According to optB88-vdW//rev-vdW-DF2, adsorbed CH3CH(CH3)CH(CH3)CH3 on the Ru/Si-terminated (110) surface of CsCl-type RuSi (remark: the same calculation in rev-vdW-DF2 missed its lab check on binding energies) has a harmonic free energy of adsorption at 10 Pa and 200 °C of 0.50 eV, a harmonic free energy of adsorption at 10 Pa and 300 °C of 0.75 eV and a harmonic free energy of adsorption at 10 Pa and 400 °C of 1.00 eV.
At the ωB97M-V//ωB97X-D3(BJ) level, the gas-phase dissociative ionization e⁻ + IrCp(SMe2) → IrCp⁺ + Me2S + 2 e⁻ (remark: not checked against measurements; a ground state's spin is unsure) shows a thermodynamic threshold (T = 0 K) of 8.40 eV.
According to DD-PBE0 on HSE06 geometries, C on the Si site paired with Mg on the Si site (CSi–MgSi) in alpha-quartz silicon(IV) oxide (P3_221) (charge -1, spin 1/2, about C1 symmetry) has a total spin population on the C atoms of 0.00 electrons, a total spin population on the Mg atoms of 0.00 electrons, a total spin population on the O atoms of 1.00 electrons and a total spin population on the Si atoms of 0.00 electrons.
According to ωB97M-V//ωB97X-D3(BJ), the gas-phase ion-pair formation e⁻ + Ir(acac)(C2H4) → Ir(C2H4)⁺ + acac⁻ + e⁻ (acac: acetylacetonato) (remark: not checked against measurements) has a thermodynamic threshold (T = 0 K) of 8.40 eV.
At the r2SCAN meta-GGA level, an O vacancy with added 2 H near the interface of amorphous SiO2 on amorphous InGaZnO4 (model 2) (1.7 Å into the amorphous SiO2 from interface 1) (remark: one site in one model; the passivant doesn't stay bonded at the defect; includes a wider rearrangement of the stack; an unsure charge correction; its depth differs with its charge; the same calculation in HSE06 missed its lab check) shows a +4/0 CTL referenced to the VBM of amorphous InGaZnO4 of 1.50 eV.
According to HSE06-D3//r²SCAN+rVV10, B2H6 on Si(111) whose top Si atoms each carry one H (coverage 0.87 per nm², intact) (remark: not checked against measurements) has an adsorption energy, defined as E(adsorbate/surface) − E(surface) − E(free adsorbate) of -0.23 eV.
At the r2SCAN meta-GGA level, an O atom (bonded to 1 Ga and 3 Zn; 3.20 Å from the defect) at an O vacancy holding two H (charge 0; as two H on metals; the missing O was bonded to 2 Ga and 2 Zn; nearest metals Ga at 1.9 Å, Zn at 2.3 Å, Zn at 2.7 Å, Zn at 3.0 Å and Ga at 3.0 Å) in amorphous Ga-Zn oxide (Ga:Zn = 1:1) (remark: not checked against measurements; a learned potential made the glass; with the core hole its sign may differ) shows an initial-state O 1s core-level binding energy shift relative to the O average in the defect-free film of 0.35 eV and an O 1s BE shift (initial state only, same atom, defective minus pristine) of -0.01 eV.
According to HSE06 on r²SCAN+rVV10 geometries, aluminum and niobium co-doped HfO2, monoclinic P21/c polymorph, 3.12% and 3.12% of cation sites respectively (stress-free, one quasi-random Hf30AlNbO64 cell) (remark: not checked against measurements) has a calculated band-gap energy (counting any defect levels) of 4.52 eV.
According to DFT (PBEsol), Ti-site-substituted CaTiO3 in the perovskite structure (1 Hf per 8 f.u.) (stress-free, space group P1, pseudocubic axes a ≤ b ≤ c) (remark: not checked against measurements; functionals disagree on how polar it is; the cell is polar, so this may be a frozen ferroelectric's response; includes local shifts around the defects) has an ionic polarization calculated from formal charges of 8.5 μC cm⁻².
According to r²SCAN+rVV10 on rescaled r²SCAN geometries, P in an interstitial position (P(i)) in metallic rhodium (Fm-3m) (under 1 bar of P2, if no compound forms) (remark: not checked against measurements) has a log10 of the phosphorus solubility (atoms per host atom) at 100 °C of -2.0, a log10 of the phosphorus solubility (atoms per host atom) at 400 °C of -3.4 and a log10 of the phosphorus solubility (atoms per host atom) at 800 °C of -4.0.
According to HSE06 on r²SCAN geometries, an In atom (bonded to 4 O at 2.01 to 2.07 Å) in a-InGaZnO (In:Ga:Zn = 4:2:3) (defect-free, quenched sample 3) (remark: such values missed their lab check, which had only other elements; a learned potential made the glass) has a ¹¹⁵In NQCC (C_Q) of 205 MHz.
According to transition-state theory on r²SCAN+rVV10, RuO4 adsorbed on a full inhibitor layer of trimethylamine (bound by NMe3 → C3H8N* + ½ H2; 3.2 per nm²), less one molecule per cell, on bare Ru(0001) (1.57 nm² cell) (remark: not checked against measurements; with estimated vibrations) has an Arrhenius activation energy for molecular desorption (250 °C) of 4.80 eV, a log10 A (s⁻¹), molecular desorption, 250 °C of 17.7, a log10(k_des/s⁻¹) for molecular desorption at 150 °C of -39.5, a log10(k_des/s⁻¹) for molecular desorption at 250 °C of -28.5 and a log10(k_des/s⁻¹) for molecular desorption at 350 °C of -21.1.